First-principles data

* Rh₃NiZn₄ [P4/mmm, #123], Ga_Zn (14-fold site), Ga doping level: 25%: LAK electronic density of states near the Fermi level (within about 0.4 eV) 0.441 states/eV per atom